{"compound": "acid hydrolysis of the Si–N bond in the silicon nitride cluster model SiF3-N(SiH3)2 by H3O⁺ in aqueous solution", "system": "1 additional explicit water molecule(s), etchant 1 mol/L, associative pathway", "method": "PBE0-D3(BJ)/SMD//B3LYP-D4", "remark": "this method missed its lab check; with so few waters the barrier may be far off; ωB97M-V's Si-N barriers are far below those from measured etch rates", "Gibbs free energy barrier at 25 °C (largest rise from the reactants or any preceding minimum) [kJ/mol]": 93.7, "log10 of the per-bond transition state theory rate in s⁻¹ at 25 °C in 1 M etchant": -3.6}
{"compound": "indium phosphide (InP)", "space_group": "F-43m", "system": "substitutional O on the P site at the In-core undissociated 60° dislocation, Burgers vector 1/2⟨110⟩, line along ⟨110⟩, glide plane (111), core structure: glide set, with a 5/7 ring and a single period, one defect per 16.7 Å of line", "method": "HSE06 on r2SCAN geometries", "remark": "the same calculation in r2SCAN missed its lab check in Si; includes the potential of a charged line, which depends on the cell", "binding energy to the dislocation in charge state +1 (positive = attractive) [eV]": 0.79}
{"compound": "single Ag adatom on 1.5% biaxially tensile-strained Al(111)", "method": "transition-state theory on RPBE with r2SCAN+rVV10's prefactor", "remark": "not checked against measurements; the prefactor is assumed, and may be tenfold off", "kex per path, adatom ↔ surface atom (T = 25 °C) [s⁻¹]": 180, "kex per path, adatom ↔ surface atom (T = 100 °C) [s⁻¹]": 17000, "kex per path, adatom ↔ surface atom (T = 250 °C) [s⁻¹]": 3.3e+06, "kex per path, adatom ↔ surface atom (T = 400 °C) [s⁻¹]": 5.9e+07}
{"compound": "β-Si3N4(0001) with 6.0 NH2 and 6.0 NH per nm²", "system": "band of the twist of NH2 bonded to Hf and Si (one mode per cell) at the reacting site after the step N-H* + Hf(NMe2)4 → N-Hf(NMe2)3* + HNMe2, 1.5 nm² cell", "method": "r2SCAN+rVV10", "remark": "not checked against measurements; the product may have lower forms", "IR band intensity per simulation cell (electric field along the surface normal) [km/mol]": 2.4}
{"compound": "a-InGaO (In:Ga = 2:1)", "system": "In atom (bonded to 5 O and 1 H; to 6 O without the defect; 2.12 Å from the defect) at an O vacancy holding one H (charge +1; as H on metal; the missing O was bonded to 4 In; nearest metals In at 2.0 Å, In at 2.2 Å, In at 2.3 Å, In at 2.6 Å and In at 3.6 Å)", "method": "r2SCAN", "remark": "not checked against measurements; a learned potential made the glass; without the cell's charged background, about 0.2 eV higher per unit of positive charge; with the core hole its sign may differ", "initial-state chemical shift of the In 1s binding energy from its mean in the defect-free film [eV]": 0.09, "initial-state In 1s core-level binding energy shift relative to the same atom in the defect-free structure [eV]": 0.30}
{"compound": "hydroxylated h-La2O3(0001) (10.0 OH nm⁻²)", "system": "band of the antisymmetric La-O stretch of O bonded to Hf and three La (one mode per cell) at the reacting site after the step O-HfCl3* + H2O → O-HfCl2(OH)* + HCl (earlier: HfCl4 binds at O-H and loses Cl as HCl), simulation cell of 1.2 nm²", "method": "PBEsol", "remark": "not checked against measurements; one of several forms of this termination; the product may have lower forms; less sure, as it couples to atoms that were held", "IR band intensity per simulation cell (electric field along the surface normal) [km/mol]": 0.0}
{"compound": "iridium (Ir)", "space_group": "Fm-3m", "system": "brittle cleavage along a (111) sheet of Fe solutes occupying Ir lattice sites, 1 Fe per 4 primitive in-plane unit cells (planar density 3.91 × 10¹⁴ cm⁻²), electrically neutral cell, fracture plane between layers initially 2.22 Å apart", "method": "PBEsol on rescaled r2SCAN geometries", "remark": "not checked against measurements", "change in work of separation per Fe solute atom vs. the undoped crystal, without surface relaxation [eV]": 0.14, "rigid-block cohesive strength estimated at the separation of maximum traction in r2SCAN [GPa]": 43.7, "relative change in maximum cleavage stress with respect to the pristine crystal, estimated at the separation where the r²SCAN traction peaks [%]": -2.2}
{"compound": "Ge(100)-(2×1), with one OH and one H on each dimer, and every OH on the same side of the row", "system": "Cl atom (bonded to Ge of the surface; accepting an H bond from O) of reacted ZrCl4 (split into Cl3HOZr (with OH from the slab, on O) and Cl (on Ge)), coverage 0.78 per nm²", "method": "PBEsol ΔSCF on r2SCAN+rVV10 geometries", "remark": "not checked against measurements; other products may be lower", "Cl 2p3/2 XPS chemical shift referenced to the Cl atom bonded to Zr in the free ZrCl4 molecule [eV]": -2.61}
{"compound": "amorphous In-Ga-Zn-O (In:Ga:Zn = 1:3:2)", "system": "Ga atom (bonded to 5 O at 1.83 to 2.18 Å), defect-free quenched configuration #6", "method": "r2SCAN with semicore states", "remark": "such values missed their lab check; a learned potential made the glass", "C_Q(⁷¹Ga) [MHz]": -26.8}
{"compound": "OsAl", "space_group": "Pm-3m", "system": "Ca on Al's site, rich limits set by the pure elements or spontaneous vacancies, ignoring other compounds", "method": "PBEsol on r2SCAN geometries", "remark": "not checked against measurements", "heat of solution of bulk calcium at the Os-rich limit [eV]": 2.89, "heat of solution of bulk calcium at the Al-rich limit [eV]": 3.59}
{"compound": "unbroken Si–O bond near the interface of HfO2/SiO2 on (110) silicon", "system": "1.0 Å into the amorphous SiO2 from interface 1, the upper (110) face of Si against SiO2, total charge 0, reaction: among the atoms of Si-O + HF, a step that breaks O-H and F-H and forms O-H, Si-F, O-Hf and Si-F", "method": "r2SCAN", "remark": "one path at one site in one model; a more direct path may be much lower; not checked against measurements", "forward energy barrier [eV]": 0.90, "reverse barrier [eV]": 0.44}
{"compound": "hexagonal Laves phase YOs2", "method": "PBEsol", "remark": "not checked against measurements; the lattice has imaginary phonons at 295 K in one or more functionals", "square of the intraband plasma energy along the a axis [eV²]": 14.2, "c-axis Drude plasma energy squared [eV²]": 24.9}
{"compound": "first transition state in the aqueous cleavage of the Ge-O bond of Ge(OH)3-OSiH3 (a cluster model of SiGe's oxide) by OH⁻", "system": "2 further explicit waters, etchant at 1 mol/L, associative path; at this point: Ge-O forms and H transfer", "method": "ωB97M-V/SMD//B3LYP-D4", "Wiberg bond index of the Ge–O bond to the leaving group": 0.63, "IAO net charge q(Ge) of the central atom [e]": 1.72, "charge of the departing O atom in the intrinsic atomic orbital basis [e]": -1.01, "forming-bond Ge–O Wiberg index": 0.26}
{"compound": "a-InZnO (In:Zn = 1:3)", "system": "H on metal at an O vacancy holding one H (charge +1)", "method": "LAK on r2SCAN geometries", "remark": "such values missed their lab check, which had only other elements; a learned potential made the glass; some sites aren't minima in HSE06; some sites include a lasting rearrangement of the glass", "absolute ²H quadrupole coupling constant C_Q, averaged over 21 sites [MHz]": 0.051, "magnitude of the ²H NQCC C_Q, lowest of 21 sites [MHz]": 0.029, "maximum magnitude of the ²H quadrupolar coupling constant C_Q over 21 sites [MHz]": 0.092, "²H NQCC (C_Q) magnitude scatter (1σ, N = 21 sites) [MHz]": 0.016, "average absolute quadrupolar coupling constant C_Q of H-2, 7 sites bonded to 1 In and 1 Zn [MHz]": 0.059, "average absolute quadrupolar coupling constant C_Q of H-2, 3 sites bonded to 1 In and 2 Zn [MHz]": 0.044}
{"compound": "Mo2C", "space_group": "Pbcn", "system": "Cd migration by the vacancy mechanism, on Mo's site, paired with a vacancy of Mo, axes a < c < b", "method": "PBEsol on r2SCAN geometries", "remark": "not checked against measurements", "vacancy–solute binding energy, positive for attraction [eV]": 0.61}
{"compound": "GeSe2 (amorphous)", "system": "one CO2 molecule, at the bottleneck of one simulation cell, centered 2.42 Å from the nearest atom of the unperturbed glass, shortest guest–host contact O···Se 2.83 Å", "method": "r2SCAN+rVV10", "remark": "not checked against measurements; a learned potential made the glass", "ETS − E_gas for permeation (TS: highest point of the easiest path through the glass, gas: free-gas reference state) [eV]": 0.73, "diffusion barrier (highest point on the lowest-barrier path through the glass, relative to the lowest-energy site) [eV]": 1.00, "ΔE_ZPE for the barrier to permeation [eV]": 0.02}
{"compound": "a 6-atom Bi cluster on hydroxylated monoclinic HfO2(-111), with 2.3 terminal OH and 2.3 bridging OH per nm²", "system": "unreacted with the surface", "method": "rev-vdW-DF2", "remark": "the same calculation in r2SCAN+rVV10 missed its lab check", "E(heaped or upright) − E(flat-lying) [eV]": -1.46}
{"compound": "hydroxylated Y2O3(111) surface of the bixbyite phase, with 3.1 bridging OH per nm²", "system": "reaction O-H* + O-Y(MeCp)2* → (O)2Y(MeCp)* + MeCpH (later ligand exchange; following O-H* + Y(MeCp)3 → O-Y(MeCp)2* + MeCpH; the grafted Y is bonded to one O and one OH of the surface), simulation cell of area 1.94 nm²", "method": "rev-vdW-DF2//r2SCAN+rVV10", "remark": "not checked against measurements", "desorption energy E_des of the gaseous product [eV]": -0.04}
{"compound": "wurtzite AlN", "space_group": "P63mc", "system": "Sc on Al's site next to Si on Al's site, charge 0, spin 1/2, about C1 symmetry, nucleus: Al with 4 N at 1.90 to 1.94 Å, 2.94 Å from the atom with the most spin", "method": "DD-PBE0 on HSE06 geometries", "remark": "the isotropic part lacks core polarization", "isotropic hyperfine parameter a for ²⁷Al [MHz]": 36.1, "²⁷Al anisotropic hyperfine constant b (A∥ = a + 2b) [MHz]": 11.4}
{"compound": "amorphous In-Zn oxide (In:Zn = 5:1)", "system": "O atom (neighbours In at 2.14 Å (which has 6 O), In at 2.14 Å (5 O), Zn at 2.15 Å (5 O), In at 2.25 Å (6 O)), defect-free, quenched sample 6", "method": "LAK ΔSCF on r2SCAN geometries", "remark": "not checked against measurements; a learned potential made the glass", "O 1s chemical shift in binding energy, referenced to the average of all O sites in the defect-free film [eV]": 0.00}
{"compound": "Mo((CH3)3CN)2(N(CH3)2)2 adsorbed on Mo(321) precovered with 5.4 CH3 per nm²", "system": "A = 1.67 nm²", "method": "rev-vdW-DF2", "remark": "the layer rearranges into a higher form than its reference, and a lower one may exist; an adsorbed state may be short-lived; the search may have missed a lower arrangement of the layer", "nearest-neighbour distance from adsorbate Mo to surface Mo [Å]": 2.51, "nearest-neighbour N_ads–Mo_surf distance [Å]": 2.06, "d_max(C-C) within the adsorbate [Å]": 1.55, "longest Mo–N bond in the adsorbed species [Å]": 2.18, "longest C–N bond in the adsorbed species [Å]": 1.52}
{"compound": "amorphous In-Ga-Zn oxide (In:Ga:Zn = 5:1:6)", "system": "In atom (bonded to 5 O; 2.24 Å from the defect) at an O vacancy (charge +2; the missing O was bonded to 1 In and 2 Zn; nearest metals In at 2.2 Å, Zn at 2.7 Å, Zn at 2.8 Å, Zn at 2.8 Å and Zn at 3.0 Å)", "method": "r2SCAN", "remark": "not checked against measurements; a learned potential made the glass; includes a lasting rearrangement of the glass; without the cell's charged background, about 0.2 eV higher per unit of positive charge; with the core hole its sign may differ", "initial-state chemical shift of the In 1s binding energy from its mean in the defect-free film [eV]": 0.01, "initial-state In 1s core-level binding energy shift relative to the same atom in the defect-free structure [eV]": 0.12}
{"compound": "low-cristobalite SiO2(101) (single-silanol coverage: 4.9 nm⁻²)", "system": "band of the Si-O stretch of OH bonded to Si (mixed with the motion of the slab's own bonds; 2 modes per cell) at the reacting site after the step O-MoCl4* + SiH4 → O-MoHCl3* + SiH3Cl (earlier: MoCl5 binds at O-H and loses Cl as HCl), simulation cell of 1.6 nm²", "method": "PBEsol", "remark": "such values missed their lab check in r2SCAN+rVV10; the product may have lower forms", "intensity-weighted mean harmonic frequency [1/cm]": 937}
{"compound": "silicon (Si)", "system": "S at a substitutional site, N_defect = 1E+20 cm-3, zero defect charge", "method": "PBEsol (partly with r2SCAN force constants) + T-matrix and Boltzmann transport", "remark": "the same calculation in r2SCAN missed its lab check; rough, as its electronic state depends on the k-points; the force constants are rough; sensitive to a small gap between the defect's levels", "κ_lat at 300 K with boundary scattering (L = 20 nm) [W/m-K]": 11.2, "κ_lat at 300 K with boundary scattering (L = 100 nm) [W/m-K]": 19.3, "κ_lat at 300 K with boundary scattering (L = 1000 nm) [W/m-K]": 28.2}
{"compound": "amorphous In-Ga oxide (In:Ga = 1:5)", "system": "O atom (neighbours Ga at 1.95 Å (which has 4 O), Ga at 1.98 Å (5 O), Ga at 2.01 Å (5 O), Ga at 2.27 Å (5 O); 3.87 Å from the defect) at an O vacancy (charge +2; the missing O was bonded to 1 In and 2 Ga; nearest metals Ga at 2.4 Å, Ga at 2.6 Å, In at 2.6 Å, In at 3.0 Å and Ga at 3.1 Å)", "method": "HSE06 on r2SCAN geometries", "remark": "such values missed their lab check; a learned potential made the glass; includes a lasting rearrangement of the glass", "electric quadrupole coupling constant C_Q of the O-17 nucleus [MHz]": 3.72, "EFG asymmetry parameter η": 0.44}
{"compound": "corundum (aluminum oxide)", "system": "Ta substitutional on Al, charge -1, spin 3/2, about C3 symmetry, nucleus: Al with 6 O at 1.79 to 2.01 Å, 3.24 Å from the atom with the most spin, mean of 3 alike", "method": "r2SCAN on HSE06 geometries", "aluminum-27 nuclear quadrupole coupling eQV_zz/h [MHz]": -4.99, "Voronoi spin population of the atom [electrons]": 0.007}
{"compound": "amorphous Ga-Zn oxide (Ga:Zn = 1:2)", "system": "O atom (neighbours Ga at 1.86 Å (which has 4 O), Zn at 1.93 Å (4 O), Zn at 1.95 Å (4 O)), defect-free, quenched sample 4", "method": "HSE06 ΔSCF on r2SCAN geometries", "remark": "not checked against measurements; a learned potential made the glass", "O 1s chemical shift in binding energy, referenced to the average of all O sites in the defect-free film [eV]": -0.16}
{"compound": "zinc-blende GaP", "space_group": "F-43m", "system": "Mg on Ga's site next to Si on Ga's site, charge 0, atom: Mg with 4 P at 2.45 to 2.50 Å, part of the defect", "method": "HSE06 ΔSCF on r2SCAN geometries", "remark": "such values missed their lab check, which had only other elements; one k-point can split like atoms by about 0.3 eV; the frozen core may make Mg's shifts 10 to 20% too large", "ΔEB(Mg 2p) relative to Mg_Ga (q = -1) [eV]": 0.38}
{"compound": "O vacancy with 2 added H atoms near the amorphous ZrO2/amorphous SiO2 interface", "system": "z = 1.2 Å into amorphous ZrO2, with z = 0 at interface 1", "method": "HSE06", "remark": "one site in one model; the passivant doesn't stay bonded at the defect; the defect moves or rebonds away from this site; a nearby site is lower; a lower state of another sort isn't counted; this method missed its lab check", "+4/+2 CTL referenced to the VBM of amorphous ZrO2 [eV]": 3.03}
{"compound": "TaN(001)/a-HfO2/TaN(001) MIM structure with 4.8 added oxygen atoms per nm²", "system": "O atom (bonded to 2 Hf at 2.01 to 2.18 Å and 1 Ta at 2.03 Å; 2.2 Å from the defect's centre; 2.1 Å into the amorphous HfO2 from the electrode's outer plane) at interstitial H (1.8 Å into the amorphous HfO2 from the electrode's outer plane) in a stack", "method": "r2SCAN ΔSCF", "remark": "atoms' shifts narrowly missed their lab check; one small model of the interface; the stack has a lower, rebuilt form; the oxide's binding energies are probably too high", "O 1s BE (vs. EF, calibrated to one measured line) [eV]": 530.29}
{"compound": "the gas-phase protolysis Hf(CH3O)2Cl2 + CH3OH → Hf(CH3O)3Cl + HCl", "method": "transition-state theory with Eckart tunneling on r2SCAN-D4//ωB97X-D3(BJ)", "remark": "the same calculation in ωB97M-V missed its lab check on rates", "log10 k at 100 °C (high-pressure limit, k in cm³ molecule⁻¹ s⁻¹)": -15.5, "log10 k at 200 °C (high-pressure limit, k in cm³ molecule⁻¹ s⁻¹)": -15.3, "log10 k at 300 °C (high-pressure limit, k in cm³ molecule⁻¹ s⁻¹)": -15.1, "log10 k at 400 °C (high-pressure limit, k in cm³ molecule⁻¹ s⁻¹)": -15.0}
{"compound": "gallium antimonide (GaSb)", "system": "Zn interstitial, N_defect = 1E+20 cm-3, zero defect charge", "method": "PBEsol (partly with r2SCAN force constants) + T-matrix and Boltzmann transport", "remark": "the same calculation in r2SCAN missed its lab check; from a small supercell, whose images affect the defect strongly; the host's gap nearly or wholly closes in this functional", "κ_lat at 300 K with boundary scattering (L = 20 nm) [W/m-K]": 3.16, "κ_lat at 300 K with boundary scattering (L = 100 nm) [W/m-K]": 5.75, "κ_lat at 300 K with boundary scattering (L = 1000 nm) [W/m-K]": 9.75}